{"compound": "trigonal HfZrS3Te", "space_group": "P3m1, No. 156", "system": "(0001) biaxial strain, ε = +1%", "method": "DFT-LDA", "calculated band gap [eV]": 0.00}